Computed values

Nb2Co2SiGe in No. 115, +2.4% uniaxial strain along [001] by DFT-HSE06 → calculated minimum direct band gap 1.878 eV, hole effective mass (harmonic mean over directions) 0.575 m_e, strain-induced change in total energy 7.440 meV per atom, uniaxial stress σ (positive in tension) 6.792 GPa
ZrFeSi in No. 129, on the lattice of LuFeSi by DFT-HSE06 → calculated E_gap 0.00 eV
CaF2 in Fm-3m by DFT-HSE06 → calculated E_gap 9.35 eV [experimental value: band gap 12.2 eV (fluorite, low temperature)]
NiRhCu3 in No. 44 by DFT-PBEsol → E_form 0.04 eV atom⁻¹